Calculated properties

gas-phase dissociative ionization e⁻ + Si(NMe2)(OMe) → Si(OMe) + NMe2⁺ + 2 e⁻
functional: PBE0-D3(BJ)//ωB97X-D3(BJ)
remark: not checked against measurements; a ground state's spin is unsure; the ion is taken intact, though it has a lower isomer
thermochemical threshold at 0 K: 12.50 eV

palladium monosilicide (PdSi) [Pnma], silicon interstitial
functional: RPBE + transition-state theory with r2SCAN vibrations
remark: the same calculation in r2SCAN missed its lab check on diffusion in compounds; its lowest form is Si on Pd's site plus Pd interstitial
lg D of the migrating defect in the [010] direction (b axis), D in cm² s⁻¹, 300 °C: -7.9

gas-phase electron-impact dissociative ionization Si(CF3)2 + e⁻ → Si(CF3)⁺ (rearranged) + CF3 + 2e⁻
functional: PBE0-D3(BJ)//ωB97X-D3(BJ)
remark: not checked against measurements
thermochemical threshold at 0 K: 9.56 eV

elementary step *CNH2 → *CNH + *H over Sc/Si-terminated ScSi(010) (lattice parameters ordered c < a < b)
functional: rev-vdW-DF2
N–H distance in the transition state, breaking bond: 1.38 Å
modulus of the imaginary harmonic frequency of the transition structure on a rigid slab: 1338 cm-1
net atomic Bader charges summed over the adsorbate in the transition state: -1.34 e
change in forward activation energy on including zero-point energy: -0.23 eV

4H-silicon carbide, interstitial oxygen atom complexed with a carbon interstitial, in its lowest form at each charge
functional: DD-r2SCAN
remark: not checked against measurements
trace of the relaxation volume tensor for q = +2, E_F at the VBM: 17.8 Å³
relaxation volume for q = +2, E_F at the CBM: 18.8 Å³
strain derivative of the defect formation energy, dE_f/dε, for biaxial tension in the (001) plane, q = +2, E_F at the VBM: -324 meV/%
lowest slope of formation energy vs. tensile strain among defect orientations, uniaxial stress along [100], charge +2, Fermi level at the valence band maximum: -170 meV/%
upper limit over orientations of the formation energy vs. tensile strain slope, uniaxial stress along [100], charge +2, Fermi energy at the valence band edge: -48 meV/%

pristine NiSi(010) in the Pnma setting with b as the smallest lattice parameter, surface Ni atom (bonded to 6 Si, and to Zn of the adsorbate; 1.3 Å below the adsorbate-free surface's top heavy atom) beside reacted ZnMe2 (split into CH3Zn (on Ni and Si) and CH3 (on Si)), coverage 0.89 per nm²
functional: PBEsol ΔSCF on r2SCAN+rVV10 geometries
remark: its lab check passed, but had no case like this; the thin slab distorts; the surface is metastable, as it has a lower form; its calibration, in a metal, may not carry over; other products may be lower
nickel 2p3/2 electron binding energy below the Fermi level after calibration against a single experimental peak: 853.24 eV

monolayer Cl-terminated Si(111) (one Cl per top Si atom) after uptake of a further 5.2 Cl atoms per nm², 1.15 nm² cell
functional: r2SCAN+rVV10
remark: a rebuilt layer, which a real surface needn't reach; from a provisional projection
average back-bond ICOHP to Si before surface modification (bonds that stay intact, surface Si that receives 1 added Cl): -5.51 eV
average back-bond ICOHP to Si after surface modification (unbroken bonds, surface Si with 1 added Cl): -5.47 eV

Cu3Au-type Mg3In
functional: r2SCAN + SOC
remark: not checked against measurements
(ħω_p)²: 59.3 eV²

amorphous HfO2 with 6.7 F per nm², reaction Hf(hfac)* + F* + Hhfac(g) → Hf(hfac)2* + HF(g) at a top Hf atom (originally bonded to 5 F and 1 O), 1.19 nm² cell
functional: ωB97M-V//r2SCAN+rVV10
remark: not checked against measurements; a state may be metastable; crowded by its periodic images; one patch of a glass that a learned potential made; the surface is metastable, as it has a lower form
ΔE of ligand uptake: -0.24 eV

clean Cu(111) surface versus an a-Al2O3 surface with 7.2 OH groups per nm², initial uptake of HfCl4 after the inhibitor acetic acid (100 Pa; a layer with a one-molecule gap in each cell wherever it stays), precursor at 10 Pa
functional: transition-state theory on rev-vdW-DF2//r2SCAN+rVV10 (no better than guessing on published processes)
remark: this method missed its lab check on sticking probabilities; first steps on ideal surfaces, not a film's selectivity; one patch of a glass that a learned potential made; the slab has a lower form; this approach missed its lab check on selectivity; uptake on Al2O3 is rough; uptake on Cu(111) is rough
log10[uptake rate on Cu(111) / uptake rate on Al2O3] at 250 °C: 9.5

interstitial hydrogen in amorphous indium gallium zinc oxide (In:Ga:Zn = 1:2:1), charge -1, with H bonded to Ga at 1.63 Å, Ga at 1.77 Å, and 2.44 Å from the nearest O
functional: r2SCAN meta-GGA
remark: a learned potential made the glass; this method's wavenumbers just missed their lab check
wavenumber of the stiffest harmonic H mode: 1893 cm-1
net Bader charge of H: -0.48 e

gaseous La(NH2)2, name: diamidolanthanum
functional: ωB97M-V without VV10//ωB97X-D3(BJ)
remark: not checked against measurements
isotropic static electronic polarizability: 28.2 Å³